{"compound": "amorphous SiO2 film surface with an areal OH density of 4.1/nm²", "system": "reaction [C4H9O3P]H* + Hf(OtBu)4 → [C4H9O3P]Hf(OtBu)3* + tBuOH (Hf(OtBu)4 = tetrakis(tert-butoxo)hafnium) at a full inhibitor layer of butylphosphonic acid (bound by BuPO3H2 + OH* → PC4H10O3* + H2O; 3.4 per nm²), less one molecule per cell,, supercell area of 1.45 nm²", "method": "r²SCAN+rVV10", "remark": "not checked against measurements; a chelated product may be lower; one patch of a glass that a learned potential made; the slab has a lower form", "ΔE, separated reactants → adsorbed products [eV]": -2.19, "reaction energy between isolated reactants and isolated products [eV]": -1.35}
{"compound": "(3-dimethylaminopropyl)dimethylindium adsorbed on bare amorphous InGaZnO4", "system": "undissociated, 0.86 molecules/nm²", "method": "ωB97M-V//r²SCAN+rVV10", "remark": "not checked against measurements; partly dissociated, with a bond stretched by over 18%; one small patch, and a learned potential made the glass; at best metastable, as a reacted form is lower in r2SCAN+rVV10", "E_ads (negative for stable adsorption) [eV]": -2.05}